{"formula": "tetragonal Ti2WCu", "sg": "P4/mmm, No. 123", "case": "(110) facet, 8.9 Å thick film", "xc": "TASK", "workfunction [eV]": 4.1}
{"formula": "hexagonal ScCo6Ge6", "sg": "P6/mmm, No. 191", "case": "(10-11) facet, 7.5 Å thick film", "xc": "HSE", "workfunction [eV]": 5.0}
{"formula": "Pd5Ge", "sg": "C2/m", "case": "(110) surface, 4.4 Å film", "xc": "HSE", "workfunction [eV]": 5.0}
{"formula": "trigonal BaTlAs", "sg": "P3m1, No. 156", "case": "(11-20) facet, 4.6 Å thick film", "xc": "r²SCAN+D4", "remark": "doubtful", "workfunction [eV]": 3.0}
{"formula": "monoclinic V2W5", "sg": "C2/m, No. 12", "case": "(001) facet, 6.9 Å thick film", "xc": "r²SCAN+SOC", "workfunction [eV]": 3.9}
{"formula": "monoclinic Sc6CN2", "sg": "C2/m, No. 12", "case": "(100) facet, 20.6 Å thick film", "xc": "HSE", "workfunction [eV]": 2.5}
{"formula": "CrIr2", "case": "(001) film, thickness ≈ 8 Å, indexed as {0001} in the underlying hexagonal cell, Au substituted for the outermost Ir", "xc": "SCAN+rVV10", "remark": "doubtful", "workfunction [eV]": 5.3}
{"formula": "tetragonal Mg4Ag3", "sg": "I4/mmm, No. 139", "case": "(100) facet, 8.3 Å thick film", "xc": "HSE", "workfunction [eV]": 3.7}
{"formula": "Ru2PtNi", "sg": "R3m", "case": "(11-20) surface, 4.0 Å film", "xc": "r²SCAN", "workfunction [eV]": 4.7}
{"formula": "inverse Heusler Mn2CoGa", "sg": "F-43m, No. 216", "case": "(110) facet, 4.0 Å thick film", "xc": "HSE", "workfunction [eV]": 3.9}
{"formula": "Sc3IrGa2Al3", "case": "(10-10) film, ~12 Å thick, indexed on the ordered crystal's axes, outermost Ga replaced by Sn", "xc": "LDA", "workfunction [eV]": 3.9}
{"formula": "tetragonal Rh3BSn", "sg": "I4/mcm, No. 140", "case": "(100) facet, 8.6 Å thick film", "xc": "HSE", "workfunction [eV]": 4.4}
{"formula": "monoclinic Ni4Au2Sn7", "sg": "C2/m, No. 12", "case": "(001) facet, 8.2 Å thick film", "xc": "vdW-DF2", "workfunction [eV]": 4.5}
{"formula": "SrPtAs", "case": "(11-20) film, ~11 Å thick, indexed on the ordered crystal's axes, outermost Sr replaced by Ca", "xc": "MS1", "workfunction [eV]": 4.1}
{"formula": "Sr3AgIn", "case": "(001) film, about 11 Å thick ({110} on the underlying tetragonal axes), with Sn for the outermost In", "xc": "GGA-PBEsol", "workfunction [eV]": 3.0}
{"formula": "Y3Ni2CuAl3", "case": "(10-10) film, about 12 Å thick (on the ordered crystal's own axes), with La for the outermost Y", "xc": "HSE12", "workfunction [eV]": 2.4}
{"formula": "Ce2Pd2Pb", "sg": "P4/mbm", "case": "(100) surface, 7.8 Å film", "xc": "r²SCAN+SOC", "workfunction [eV]": 2.8}
{"formula": "tetragonal SrNi2P2", "sg": "I4/mmm, No. 139", "case": "(100) facet, 15.6 Å thick film", "xc": "HISS", "workfunction [eV]": 4.1}
{"formula": "ordered Hf0.5Zr0.5S2", "case": "neutral S vacancy (V_S) (next to 1 Hf and 2 Zr) in a sheet, cell size N_atoms = 24", "xc": "GGA-PBEsol", "workfunction [eV]": 5.0}
{"formula": "MnP-type PdSi", "case": "(110) facet, 5.8 Å thick film", "xc": "GGA-PBEsol", "workfunction [eV]": 4.8}
{"formula": "tetragonal Sr2YCu3O6", "sg": "P4/mmm, No. 123", "case": "(101) facet, 10.7 Å thick film", "xc": "r²SCAN", "workfunction [eV]": 3.5}
{"formula": "tetragonal GdNi4As2", "sg": "P4_2/mnm, No. 136", "case": "(001) facet, 9.3 Å thick film", "xc": "GGA-PBEsol", "workfunction [eV]": 4.2}
{"formula": "tetragonal Y2PtIn", "sg": "P4/mmm, No. 123", "case": "(110) facet, 7.5 Å thick film", "xc": "r²SCAN+SOC", "workfunction [eV]": 3.6}
{"formula": "Ta2Te3", "case": "sheet", "xc": "r²SCAN", "workfunction [eV]": 4.8}
{"formula": "tetragonal TaNiAl2", "sg": "P4/mmm, No. 123", "case": "(110) facet, 6.0 Å thick film", "xc": "r²SCAN+rVV10", "workfunction [eV]": 4.6}
{"formula": "tetragonal Hf4Fe", "sg": "I4/m, No. 87", "case": "(100) facet, 7.7 Å thick film", "xc": "GGA-PBEsol", "workfunction [eV]": 3.6}
{"formula": "FeCoNi3", "sg": "I4mm", "case": "(100) surface, 4.9 Å film", "xc": "HSE", "workfunction [eV]": 4.2}
{"formula": "orthorhombic Ca3Ga2Ge2", "sg": "Immm, No. 71", "case": "(010) facet, 4.4 Å thick film", "xc": "LDA", "workfunction [eV]": 2.7}
{"formula": "tetragonal V3Cr2", "sg": "I4/mmm, No. 139", "case": "(001) facet, 7.3 Å thick film", "xc": "GGA-PBEsol", "workfunction [eV]": 4.0}
{"formula": "alpha-TiAu", "case": "(100) facet, 6.6 Å thick film", "xc": "r²SCAN+SOC", "workfunction [eV]": 3.8}
{"formula": "monoclinic Zr2PtGe2", "sg": "C2/m, No. 12", "case": "(001) facet, 17.4 Å thick film", "xc": "vdW-DF-cx", "workfunction [eV]": 3.5}
{"formula": "hexagonal CoCu2", "sg": "P-6m2, No. 187", "case": "(11-20) facet, 4.9 Å thick film", "xc": "HSEsol", "workfunction [eV]": 4.4}